{"compound": "rhombohedral tellurium trioxide", "space_group": "R-3c", "system": "(10-10) surface plane, 7.2 Å film", "method": "HSE", "surface energy [J/m²]": 1.36}
{"compound": "hexagonal IrAl3", "space_group": "P6_3/mmc", "method": "HSE", "calculated band gap [eV]": 0.00}
{"compound": "hexagonal ordered Hf0.5Zr0.5B2", "space_group": "P6/mmm", "system": "(11-20) surface plane, 6.3 Å film", "method": "WC", "remark": "doubtful: it includes the strain energy of another functional's geometry", "surface energy [J/m²]": 3.80}
{"compound": "tetragonal Cs2K2Mg4SbAs3", "space_group": "I4mm", "method": "PET-MAD-S 1.6 (machine-learned potential)", "formation energy [eV per atom]": -0.80}